Computed values

[DFT-HSE06] SrPb₂Bi intermetallic (#123), biaxially strained by -0.8% in the (110) plane: computed bandgap = 0.00 eV